We ran PET-OMat-S (machine-learned potential) on Ta₂MoPd in P4/mmm (remark: without LO-TO splitting) and found that its highest phonon wavenumber at q = 0 (without LO–TO splitting) is 232 cm-1.
We ran MACE-MPA-0 (machine-learned potential) on Hf5Mn4Ga in P4/mmm (remark: without LO-TO splitting) and found that its highest phonon wavenumber at q = 0 (without LO–TO splitting) is 196 cm-1.
When CoAg in P-3m1 is calculated with MACE-MPA-0 (machine-learned potential) (remark: without LO-TO splitting), the highest phonon wavenumber at q = 0 (without LO–TO splitting) is 228 cm-1.
We ran GGA-PBEsol on ZnVO₃ in Cmcm (remark: without LO-TO splitting) and found that its highest phonon wavenumber at q = 0 (without LO–TO splitting) is 969 cm-1.
We ran PET-OMat-S (machine-learned potential) on ScVAu₄ in P4/mmm (remark: without LO-TO splitting) and found that its highest phonon wavenumber at q = 0 (without LO–TO splitting) is 229 cm-1.
When Ca4Sn2N in I41/amd is calculated with PET-OMAD-S (machine-learned potential) (remark: without LO-TO splitting), the highest phonon wavenumber at q = 0 (without LO–TO splitting) is 393 cm-1.
When SrCa₂Ga₂ in P4/mbm is calculated with MACE-MPA-0 (machine-learned potential) (remark: doubtful: it relaxed to a cell whose proportions differ from the given one's by over 8%; without LO-TO splitting), the highest phonon wavenumber at q = 0 (without LO–TO splitting) is 167 cm-1.
We ran GGA-PBEsol on Sc4RhPt2Zn in R-3m (remark: without LO-TO splitting) and found that its highest phonon wavenumber at q = 0 (without LO–TO splitting) is 258 cm-1.
When V₃W₃Ge₂ in R32 is calculated with GGA-PBEsol (remark: without LO-TO splitting), the highest phonon wavenumber at q = 0 (without LO–TO splitting) is 338 cm-1.
When GaB₂As₂Sb in Imm2 is calculated with PET-MAD-S 1.6 (machine-learned potential) (remark: without LO-TO splitting), the highest phonon wavenumber at q = 0 (without LO–TO splitting) is 628 cm-1.
When Pd₄AuIn in C2/m is calculated with GGA-PBEsol (remark: without LO-TO splitting), the highest phonon wavenumber at q = 0 (without LO–TO splitting) is 202 cm-1.
When Bi₃InSe₆ in Cmc2₁ is calculated with PET-OMat-S+D3(BJ) (machine-learned potential) (remark: without LO-TO splitting), the highest phonon wavenumber at q = 0 (without LO–TO splitting) is 224 cm-1.